Simulation summary

Within r²SCAN+rVV10, a free-standing (112) slab of tetragonal (P42/nmc) HfO₂ with 8 cation layers (indexed on a 3.6 × 3.6 × 5.2 Å cell, with 1 H2O taken up on each face per 36 Å² cell) (remark: not checked against measurements; it may have no barrier to the lower form; sensitive to the arrangement of H; only metastable) is found to have an effective CN in cation plane 7, counted from the surface of higher vacuum energy of 6.1 and an effective CN in cation plane 8, counted from the surface of higher vacuum energy of 5.7.

Within r²SCAN+rVV10, a vacuum-separated Hf₀.₅Zr₀.₅O₂ (111) slab containing 8 cation planes and constructed from the non-centrosymmetric orthorhombic structure (space group Pca2_1) (polar axis c, Hf and Zr in alternate planes, with 4 × (O replaced by 2 F) on each face per 45 Å² cell) (remark: not checked against measurements) is found to have an effective coordination number CN_eff for cation plane 7, starting from the surface with positive polarization charge of 6.3 and an effective coordination number CN_eff for cation plane 8, starting from the surface with positive polarization charge of 6.5.

a vacuum-separated ZrO₂ (011) slab containing 12 cation planes and constructed from the non-centrosymmetric orthorhombic structure (space group Pca2_1) (polar axis c, with 3 H2O taken up on each face and 1 × (H⁺ taken off on the positive face and H⁺ added on the negative face) per 38 Å² cell) was studied in r²SCAN+rVV10 (remark: not checked against measurements), where its effective coordination number CN_eff for cation plane 7, starting from the surface with positive polarization charge equals 6.8, its effective coordination number CN_eff for cation plane 8, starting from the surface with positive polarization charge equals 6.8, its effective coordination number CN_eff for cation plane 9, starting from the surface with positive polarization charge equals 6.8, its effective coordination number CN_eff for cation plane 10, starting from the surface with positive polarization charge equals 6.7, its effective coordination number CN_eff for cation plane 11, starting from the surface with positive polarization charge equals 6.7 and its effective coordination number CN_eff for cation plane 12, starting from the surface with positive polarization charge equals 6.4.

a free-standing α-Al₂O₃(011̄2) thin film (corundum, R3̄c, 7 cation layers) (indexed on a 4.8 × 4.8 × 13.0 Å cell, bare) was studied in r²SCAN+rVV10 (remark: not checked against measurements), where its effective CN in cation plane 7, counted from the surface of higher vacuum energy equals 4.8.

Within r²SCAN+rVV10, a wurtzite AlN (0001) slab model (space group P63mc, 10 cation layers, no substrate) (2×2 cell, with 3 × (F⁻ added on the positive face and H⁺ added on the negative face) per 33 Å² cell) (remark: not checked against measurements) is found to have an effective coordination number CN_eff for cation plane 7, starting from the surface with positive polarization charge of 4.0, an effective coordination number CN_eff for cation plane 8, starting from the surface with positive polarization charge of 4.0, an effective coordination number CN_eff for cation plane 9, starting from the surface with positive polarization charge of 4.0 and an effective coordination number CN_eff for cation plane 10, starting from the surface with positive polarization charge of 3.9.